DFT results

* AlV2C (space group P6_3/mmc, #194), diffusion of interstitial N, highest-D direction, (001) in-plane, exposed to NH3 and H2 each at 1 bar, Henrian behavior and no compound precipitation assumed: r2SCAN+rVV10 + harmonic transition-state theory on rescaled r2SCAN geometries and vibrations (remark: not checked against measurements; one saddle of the network is mostly a move of host atoms, with an assumed prefactor; beyond the dilute limit, so only a formal value) log10 of the permeability in atoms/(m s) (100 °C) -1.0, log10 of the permeability in atoms/(m s) (400 °C) 9.9, log10 of the permeability in atoms/(m s) (800 °C) 15.2
* Ni3Al (space group Pm-3m), P migration by the interstitial mechanism, on the way P takes a site of Ni and pushes that atom out, under 1 bar each of PH3 and H2, as if the solution stayed dilute and no compound formed: r2SCAN+rVV10 + harmonic transition-state theory on rescaled r2SCAN geometries and vibrations (remark: not checked against measurements; run without spin, though r2SCAN would give the crystal moments) log10 of the permeability in atoms/(m s) (100 °C) -3.9, log10 of the permeability in atoms/(m s) (400 °C) 8.1
* Ta (space group P4_2/mnm, #136), diffusion of interstitial S, fastest diffusion direction [001], 1 bar S2, dilute limit assumed, compound formation neglected: PBEsol + harmonic transition-state theory on rescaled r2SCAN geometries and vibrations (remark: not checked against measurements; beyond the dilute limit, so only a formal value) log10 of the permeability in atoms/(m s) (100 °C) 22.0, log10 of the permeability in atoms/(m s) (400 °C) 19.6, log10 of the permeability in atoms/(m s) (800 °C) 18.7
* HfN (space group Fm-3m, #225), diffusion of interstitial Br, resting configuration: Br substitutes for N and expels it, in 1 bar HBr + 1 bar H2, ideal dilute solution without compound formation: r2SCAN+rVV10 + harmonic transition-state theory on rescaled r2SCAN geometries and vibrations (remark: not checked against measurements; the small cell strains the interstitial, raising its energy; the small cell strains the saddle, raising its energy) log10 of the permeability in atoms/(m s) (100 °C) -163.8, log10 of the permeability in atoms/(m s) (400 °C) -83.4, log10 of the permeability in atoms/(m s) (800 °C) -46.0